Simulation summary

| compound | space group | system | functional | remark | result |
|---|---|---|---|---|---|
| xenon difluoride | I4/mmm | - | r2SCAN+D4 | - | calculated smallest valence-to-conduction band gap at the same k-point 3.244 eV |
| xenon | P6$_3$/mmc | - | EV93 | - | effective mass of electrons 0.47 mₑ |
| SiH$_3$F$_2$NOS | P$\bar{1}$ | under an applied pressure of 0.5 GPa | HISS+SOC | - | calculated smallest valence-to-conduction band gap at the same k-point 8.140 eV |
| Sr2PtAl | R3m | -1.2% biaxial strain in the (0001) plane | hybrid DFT (HSE06) | - | calculated bandgap 0.00 eV |
| CdHg2ZnS4 | C2 | - | MN15 | doubtful: it includes the strain energy of another functional's geometry | energy difference ΔE with respect to the I$\bar{4}$2m ordered configuration -0.648 meV per atom |
| ZnAgSr | P$\bar{6}$2m | - | DFT (r2SCAN) | - | average DOS within approximately ±0.2 eV of the Fermi level 0.652 states/eV per atom |
| Ni$_7$Re | P$\bar{6}$m2 | - | PET-OMat-S (machine-learned potential) | - | C44 67.22 GPa; ν (Hill average) 0.328; polycrystalline longitudinal sound velocity 5.624 km/s; v$_t$ (polycrystal) 2.843 km/s; θ$_D$ from the mean sound velocity 423.5 K |
| Al$_4$CdSb$_4$Se | R3m | uniaxial strain ε = +1.2% along [11$\bar{2}$0] | DFT (PBEsol) | - | hole effective mass (harmonic mean over directions) 0.183 mₑ; E(ε) − E(0) 0.879 meV per atom; stress along the uniaxial loading direction (positive for tension) 0.828 GPa |
| ZnIr$_2$Sc$_3$ | P4/mmm | - | PET-OMat-S (machine-learned potential) | without LO-TO splitting | ω$_{max}$(Γ) 299 cm^-1 |
| Cu$_3$Ni$_4$ | I4/mmm | +0.75% (001) biaxial strain | DFT (r2SCAN) | - | calculated bandgap 0.00 eV |
| PtCo$_8$ | I4/mmm | - | DFT (r2SCAN) | - | v$_t$ (polycrystal) 3.074 km/s; θ$_D$ from the mean sound velocity 452.9 K |
| Mg$_2$PbSe$_2$Te | P3m1 | - | hybrid DFT (HSE06) | doubtful: it includes the strain energy of another functional's geometry | formation energy per atom -0.98 eV atom⁻¹ |